Computed values

With PBEsol, we obtain for the (0001) surface of SiGe in R-3m (12.8 Å film, hydrogen-capped) a film thickness t between the outermost non-hydrogen atom centers of 10.26 Å and a d_min (non-H atoms only) of 2.342 Å.